{"compound": "substitutional F at a non-bridging O site bonded to one Hf, near the interface of amorphous HfO₂ on single-layer MoS₂", "system": "2.0 Å from interface 1 on the amorphous HfO₂ side", "method": "HSE06+D3(BJ)", "remark": "one site in one model; shallow levels aren't counted", "charge state of lowest formation energy for E_F from E_v to E_c of monolayer MoS₂ [e]": 0.00}